Calculated properties

Formula & Symmetry & Functional & Remark & Energy of mixing from CuSiO3 and CuSiS3 in the Pmma structure [meV/atom] \\
\hline
Cu2Si2S3O3 & Pmm2 & PBEsol+D3(BJ) & doubtful: it includes the strain energy of another functional's geometry & 92.38 \\